[SevenNet-l3i5 (machine-learned potential)] Hf2Fe7 in C2/m, no. 12, neutral iron vacancy (VFe) (site 1 of 3), 36-site supercell, μ_Hf at the Hf-rich limit: E_form = 1.3 eV
[HSE06 hybrid DFT] CaFeNiSi2 in I-4m2, no. 119, (100)-oriented surface, 7.7 Å slab: average DOS within approximately ±0.2 eV of the Fermi level = 0.283 states/eV per atom, degree of spin polarisation around EF = 33.96 %, largest single-site spin moment (m_max) = 2.862 Bohr magnetons
[HSE06 hybrid DFT] Zn4Ge4Te3Se in P3m1 (remark: doubtful: it includes the strain energy of another functional's geometry): formation energy per atom = 0.1 eV/atom
[r2SCAN meta-GGA] TlHgInCl6 in P312, no. 149: harmonic average of the effective mass of holes over crystal directions = 0.917 m₀, G_VRH = 5.55 GPa, modulus of elasticity (Hill average) = 15.23 GPa, elastic constant C11 = 38.07 GPa, elastic constant C12 = 24.59 GPa, elastic constant C13 = 15.03 GPa